Simulation summary

Compound, System, Theory, Remark, Result
clean silicon (001) 2×1 surface with one carbon atom just beneath the site, "reaction Si2H6(g) → Si2H5* + H* (dissociative adsorption) at the two atoms of one dimer (bare Si and bare Si), 2.36 nm² supercell", HSE06-D3(BJ)//r2SCAN+rVV10, r2SCAN+rVV10 missed its lab check on barriers, "activation barrier from the adsorbed state 0.16 eV; ETS − E(separated reactants) -0.63 eV; reverse barrier height Eb,rev 2.09 eV; overall reaction barrier, maximum energy rise from any state to a subsequent state 0.16 eV"
amorphous Al2O3, "reaction Al-O + H2 → Al-H + H-O of one molecule with one Al-O bond, at the bond with the lowest transition state found", r2SCAN+rVV10, "barely checked against measurements; a learned potential made the glass; probably about 0.2 eV too low, to judge by coupled cluster on molecules; the search is unsure in glasses with a metal", activation energy relative to the molecule's lowest-energy state next to the bond 0.29 eV
amorphous SiO2 with 4.1 OH per nm², "reaction [C7H17NO2Si]H* + Hf(NMe2)4 → [C7H17NO2Si]Hf(NMe2)3* + HNMe2 (Hf(NMe2)4 = tetrakis(dimethylamido)hafnium) at a full inhibitor layer of (3-aminopropyl)triethoxysilane (bound by APTES + H* → SiC7H18NO2* + C2H6O; 1.4 per nm²), 1.45 nm² cell", rev-vdW-DF2//r2SCAN+rVV10, not checked against measurements; a higher saddle may lie on the way; one patch of a glass that a learned potential made; the slab has a lower form, energy of the transition state with respect to the separated reactants -0.17 eV; Ea from the adsorbed state 0.43 eV
gas-phase protolysis MoO2Br2 + (CH3)3CNH2 → MoO2((CH3)3CNH)Br + HBr, -, ωB97X-D3(BJ), -, "length of the first reactant's molybdenum–bromine bond undergoing reaction 2.38 Å; MBO(Mo–Br) for the reacting bond in the first reactant 1.03; q_Hirshfeld(Mo) in the first reactant 0.83 e; reacting H-N bond distance in reactant 2 1.02 Å; H-N Mayer BO (reacting bond, reactant 2) 0.99"
"Zn and Si co-doped wurtzite GaN (4.17% and 4.17% of cation sites, respectively)", "fully relaxed, one Ga44Zn2Si2N48 SQS, lowest unconstrained polarization switching pathway found for 48 f.u.", r2SCAN+rVV10, -, volume per cation site at the transition state 23.01 Å^3; saddle-point c/a ratio 1.647; calculated electronic band gap (at the transition state) 2.06 eV
the gas-phase ion-pair formation e⁻ + GeO(OH) → Ge(OH)⁺ + O⁻ + e⁻, -, CCSD(T)//ωB97X-D3(BJ), not checked against measurements, reaction threshold energy from thermochemistry at 0 K 9.60 eV
Si(100)-(2×1) surface with every surface dimer terminated by one Cl per atom, "etch step (*Ge)2SiCl2 + Cl2(g) → (*Ge)SiCl3 + *GeCl (Cl2 breaking the Si-Ge back bond; once the site has reacted with 1 Cl2; Ge in place of two of the site's Si neighbours), 1.18 nm² supercell", r2SCAN+rVV10, includes the strain of a crowded layer, "Si-Cl separation at the saddle point (bond formed in the reaction) 4.57 Å; Ge-Cl separation at the saddle point (bond formed in the reaction) 3.11 Å; Cl-Cl interatomic distance at the saddle point, a bond the reaction breaks 2.03 Å; silicon-germanium distance in the transition-state geometry, for the bond that breaks 2.58 Å; lower bound on ν‡, the imaginary frequency at the saddle point 38 1/cm"
cubic GaAs, "gallium vacancy, spin magnetic moments of 2 and 1 μB in charge states -1 and -2, respectively", HISS, such values missed their lab check, "spectral width of the emission at T = 0 K (e⁻ capture, initial q = -1) 0.15 eV; full width at half maximum of the emission band at 0 K for hole capture at charge -2 0.09 eV"
amorphous In-Ga-Zn-O (In:Ga:Zn = 10:1:1), -, r²SCAN, a learned potential made the glass, 4-fold coordinated In fraction 2 %; 5-fold coordinated In fraction 47 %; 6-fold coordinated In fraction 49 %; 7-fold coordinated In fraction 2 %
monoclinic Ga2O3, "interstitial manganese, in the lowest-energy configuration along its migration path", GGA-PBEsol, a rival form or path lies close; the supercell may bias an open shell's anisotropy; not checked against measurements, "min eig(Pij), elastic dipole tensor, q = +3, EF − E_VBM = 0 (positive for expansion) 14.1 eV; intermediate principal value of the force dipole tensor (elastic dipole, positive for dilation of the crystal) in the +3 charge state, EF at the valence band top 16.2 eV; largest principal elastic dipole component, q = +3, Fermi level referenced to and set at the VBM (positive sign for lattice dilation) 21.0 eV"
"Be and Si co-doped wurtzite GaN (8.33% and 8.33% of cation sites, respectively)", "zero stress, one Ga40Be4Si4N48 special quasirandom structure (SQS)", r²SCAN, not checked against measurements, lattice parameter a 3.136 Å; lattice constant c 5.108 Å
dissociation of SiI3OCH(CH2N(CH3)2)(CH3)* into SiI2OCH(CH2N(CH3)2)(CH3)* and I* on Si-terminated NiSi2(111), -, rev-vdW-DF2, not checked against measurements, ΔrE for separately adsorbed species -1.19 eV